First-principles data

HCO adsorbed on Mo(110) precovered with 10.7 O per nm², 1.12 nm² cell by rev-vdW-DF2 (remark: the layer has a lower arrangement that the search missed) → sum of net atomic Bader charges over the adsorbate -0.97 e, change in surface work function after adsorption 0.01 eV, harmonic ν_max of the adsorbate 2959 cm^-1
H adatom on Ru(10-15) already carrying 8.9 O atoms/nm², cell cross-section 1.35 nm^2 by rev-vdW-DF2 (remark: the search may have missed a lower arrangement of the layer) → sum of net atomic Bader charges over the adsorbate -0.17 e, change in surface work function after adsorption 0.00 eV, harmonic ν_max of the adsorbate 1271 cm^-1
(benzene)(1,3-cyclohexadiene)ruthenium adsorbed on amorphous SiO2 with 4.1 OH per nm², molecularly adsorbed at 0.69 per nm² by r2SCAN+rVV10 (remark: one small patch, and a learned potential made the glass; the surface is metastable, as it has a lower form) → adsorbate charge state from Bader charge analysis (net charge, electron gain negative) 0.09 e, VL shift upon adsorption -0.23 eV
Rh(acac)3 adsorbed on Rh(111) precovered with 5.7 CO per nm², 1.57 nm² cell, acac: acetylacetonate by rev-vdW-DF2 → sum of net atomic Bader charges over the adsorbate -0.23 e, change in surface work function after adsorption -1.98 eV, harmonic ν_max of the adsorbate 3117 cm^-1